Computed values

Compound; Case; Theory; Hirshfeld partial charge on silicon [e]; net charge on the amido ligand from Hirshfeld population analysis [e]; net Hirshfeld charge of each dimethylamido group [e]
gaseous Si(NH2)(NMe2)3; name: aminotris(dimethylamino)silane; ωB97X-D3(BJ); 0.47; -0.11; -0.11